Calculated properties

DD-r2SCAN gives interstitial N in HfZrO4 (Pc) (net spin 0 μB at charge +3 and 1 μB at charge +2, in a metastable form at charge +2) (remark: the host also self-traps holes; such values missed their lab check) a vertical photoionization energy (hole release from charge +3) of 5.85 eV.